Calculated properties

Formula & Case & Method & Remark & Result \\
\hline
m-HfO$_{2}$ & carbon at the oxygen position complexed with a copper interstitial & HSE06 hybrid DFT & C_O–Cu_i(+7) may not be converged; a level of C_O–Cu_i may be missing; shallow levels aren't counted & highest charge state in which the defect is stable 7 e \\
4H-SiC & boron at the silicon position complexed with vanadium at the silicon position & HSE06 hybrid DFT & shallow levels aren't counted & highest charge state in which the defect is stable 0 e; lowest stable charge state -2 e \\